Computed values

Task: estimate the r²SCAN result for substitutional Pb on the Si site in β-Si<sub>3</sub>N<sub>4</sub> (space group P6<sub>3</sub>/m) (total magnetization (μB): 1 for q = -1, 0 for q = -2) (remark: one charge is never the lowest (negative U); it has rearranged away from the named sites; such values missed their lab check).
Answer: relaxation energy in charge state -1, from the equilibrium geometry of charge state -2 0.67 eV and relaxation energy in charge state -2, from the equilibrium geometry of charge state -1 2.89 eV

Task: estimate the HISS result for substitutional Ir on the Hf site in monoclinic HfO<sub>2</sub> (total magnetization (μB): 1 for q = 0, 0 for q = -1) (remark: such values missed their lab check).
Answer: relaxation energy in charge state 0, from the equilibrium geometry of charge state -1 0.91 eV, Huang–Rhys factor in charge state 0, starting from the geometry of charge state -1 17, effective phonon energy ħΩ in charge state 0, along the 0/-1 configuration coordinate 45 meV, relaxation energy in charge state -1, from the equilibrium geometry of charge state 0 0.93 eV, Huang–Rhys factor in charge state -1, starting from the geometry of charge state 0 18 and effective phonon energy ħΩ in charge state -1, along the 0/-1 configuration coordinate 44 meV

Task: estimate the DD-r²SCAN result for a vacancy of C next to a vacancy of Si in 4H-SiC (space group P63mc) (on the hexagonal site of Si and the quasi-cubic site of C, net spin 1 μB at charge +1 and 2 μB at charge 0) (remark: the spin is unsure; may be a broken-symmetry spin state; such values missed their lab check).
Answer: relaxation energy in charge state +1, from the equilibrium geometry of charge state 0 0.27 eV, Huang–Rhys factor in charge state +1, starting from the geometry of charge state 0 4.1, effective phonon energy ħΩ in charge state +1, along the +1/0 configuration coordinate 55 meV, relaxation energy in charge state 0, from the equilibrium geometry of charge state +1 0.27 eV, Huang–Rhys factor in charge state 0, starting from the geometry of charge state +1 4.1 and effective phonon energy ħΩ in charge state 0, along the +1/0 configuration coordinate 54 meV

Task: estimate the HSE result for substitutional C on the Si site in α-quartz SiO<sub>2</sub> (space group P3<sub>2</sub>21) (total magnetization (μB): 1 for q = +1, 0 for q = 0) (remark: from an extrapolated curve; such values missed their lab check).
Answer: relaxation energy in charge state +1, from the equilibrium geometry of charge state 0 2.16 eV